First-principles data

compound  case  theory  remark  bond length d(Ga-C) [Å]  r(Ga_ads–Ge_surf) [Å]  perpendicular height above the outermost heavy atom of the adsorbate-free substrate [Å]
Ge(100)-(2×1), with one H on each dimer atom  Ga atom (in C2H6Ga; bonded to 2 C, and to Ge of the surface) of the adsorbed product of the step Ge-H* + GaMe3 → Ge-GaMe2* + CH4, coverage 0.78 per nm²  r²SCAN+rVV10  the product may have lower forms  1.96  2.45  2.0